DFT results

[HISS] Ag₅Ca₂Zn₅ (Pmmm), neutral Ca vacancy (V_Ca) (next to 10 Ag and 8 Zn), cell size N_atoms = 24: DOS within ~0.4 eV of EF = 0.345 states/eV per atom
[r2SCAN] CoGeRuTi (F-43m): DOS within ~0.4 eV of EF = 0.382 states/eV per atom, spin polarisation near the Fermi level = 93.89 %, largest local magnetic moment (spin contribution) = 1.141 μ_B